Calculated properties

| Formula | Symmetry | Method | Result |
|---|---|---|---|
| rhombohedral MgCdHg₂Te₄ | #160 | PBEsol | shear modulus (Hill average) 13.14 GPa; Young's modulus (Hill average) 35.53 GPa; elastic constant C11 62.40 GPa; elastic constant C12 32.11 GPa; elastic constant C13 27.08 GPa; elastic constant C33 63.78 GPa |
| orthorhombic TaVCo₆ | #25 | MACE-MPA-0 (machine-learned potential) | shear modulus (Hill average) 85.61 GPa; Young's modulus (Hill average) 226.7 GPa; Poisson's ratio (Hill average) 0.324; longitudinal speed of sound in a polycrystal 5.629 km/s; transverse speed of sound in a polycrystal 2.871 km/s; elastic Debye temperature 421.9 K |
| C5H8BrIN2OSe | P-1 | r²SCAN+D3(BJ) | shear modulus (Hill average) 5.57 GPa; Young's modulus (Hill average) 14.54 GPa; Poisson's ratio (Hill average) 0.305 |
| orthorhombic PdNiCuSb | #47 | SevenNet-0 (machine-learned potential) | shear modulus (Hill average) 18.04 GPa; Young's modulus (Hill average) 51.79 GPa; Poisson's ratio (Hill average) 0.435; longitudinal speed of sound in a polycrystal 4.020 km/s; transverse speed of sound in a polycrystal 1.359 km/s; elastic Debye temperature 187.1 K |
| monoclinic C₃H₃FN₂O₃ | #11 | rVV10 | shear modulus (Hill average) 3.88 GPa; Young's modulus (Hill average) 10.50 GPa; Poisson's ratio (Hill average) 0.353 |
| tetragonal TiNiC₂ | #129 | PET-OMat-S (machine-learned potential) | shear modulus (Hill average) 71.23 GPa; Young's modulus (Hill average) 191.3 GPa; elastic constant C11 283.9 GPa; elastic constant C12 198.8 GPa; elastic constant C13 113.8 GPa; elastic constant C33 407.0 GPa |
| tetragonal AgCuBi | #139 | PET-MAD-S 1.6 (machine-learned potential) | shear modulus (Hill average) 18.38 GPa; Young's modulus (Hill average) 50.87 GPa; elastic constant C11 101.1 GPa; elastic constant C12 52.93 GPa; elastic constant C13 60.62 GPa; elastic constant C33 109.1 GPa |
| Hf2FeSi2 | C2/m | PET-OMat-S (machine-learned potential) | shear modulus (Hill average) 105.0 GPa; Young's modulus (Hill average) 261.1 GPa; Poisson's ratio (Hill average) 0.243; longitudinal speed of sound in a polycrystal 5.577 km/s; transverse speed of sound in a polycrystal 3.248 km/s; elastic Debye temperature 428.9 K |
| trigonal Nb₃Ta₂Mo₄ | #164 | MACE-MPA-0 (machine-learned potential) | shear modulus (Hill average) 72.31 GPa; Young's modulus (Hill average) 197.9 GPa; elastic constant C11 350.9 GPa; elastic constant C12 191.6 GPa; elastic constant C13 220.6 GPa; elastic constant C33 293.4 GPa |
| orthorhombic Y₅As₄Te | #71 | PET-OMat-S (machine-learned potential) | shear modulus (Hill average) 46.67 GPa; Young's modulus (Hill average) 115.0 GPa; Poisson's ratio (Hill average) 0.232; longitudinal speed of sound in a polycrystal 4.867 km/s; transverse speed of sound in a polycrystal 2.876 km/s; elastic Debye temperature 321.6 K |
| orthorhombic Ga₂Al₃As₄Sb | #44 | PET-OMat-S (machine-learned potential) | shear modulus (Hill average) 36.62 GPa; Young's modulus (Hill average) 91.34 GPa; Poisson's ratio (Hill average) 0.247; Vickers hardness (empirical estimate) 5.529 GPa; longitudinal speed of sound in a polycrystal 5.045 km/s; transverse speed of sound in a polycrystal 2.923 km/s |
| rhombohedral CsTcF₆ | #166 | PET-MAD-S 1.6 (machine-learned potential) | shear modulus (Hill average) 4.60 GPa; Young's modulus (Hill average) 12.46 GPa; elastic constant C11 23.39 GPa; elastic constant C12 10.30 GPa; elastic constant C13 9.91 GPa; elastic constant C33 22.13 GPa |